crystal, space group, case, method, remark, harmonic average of the effective mass of holes over crystal directions [m_e]
ordered Ba₀.₅Sr₀.₅TiO₃, #6, at 6 GPa, BLYP, -, 1.335
orthorhombic lanthanum lutetium oxide, -, -, DFT (PBEsol), -, 1.099
In4AlN5, R-3m, -, optB88-vdW, doubtful, 0.675
GeHfO₃, #221, at 3 GPa, DFT (PBE), doubtful, 1.557
ordered YIn₁.₅Al₀.₅N₃, #8, -, AM05, doubtful, 0.710
Cd2SeSO8, Pm, -1% biaxial strain in the (001) plane, DFT (PBE), doubtful, 2.232
CdF₂ (cadmium fluoride), -, "2D form, +3% biaxial strain in its plane", DFT-LDA, doubtful, 1.716
AlGa5N6, P-6m2, -, PBE+D3(BJ), -, 1.706